DFT results

RbSb [P212121, no. 19] | r2SCAN+rVV10, corrected for spin-orbit coupling | calculated minimum vertical gap between the valence and conduction bands 0.81 eV; vs experimental value: band gap = 0.88 eV
B1 BaSe | PBE+D3 | calculated minimum vertical gap between the valence and conduction bands 2.16 eV; vs experimental value: smallest direct gap = 3.66 eV (NaCl type, single crystal, 2 K, direct gap at X point)
body-centered cubic Ba | vdW-DF-cx | elastic tensor component C33 12.7 GPa | elastic tensor component C44 11.3 GPa | elastic tensor component C66 11.3 GPa; vs experimental value: C44 = 9.5 GPa (single crystal)
tetragonal Zn3P2 | r2SCAN+D4 | longitudinal velocity of sound 5.23 km s⁻¹ | transverse sound velocity 2.91 km s⁻¹ | θD 366 K; vs experimental value: longitudinal speed of sound = 5290 m/s (polycrystal, ultrasonic), transverse speed of sound = 2501 m/s (polycrystal, ultrasonic), Debye temperature = 320 K (tetragonal)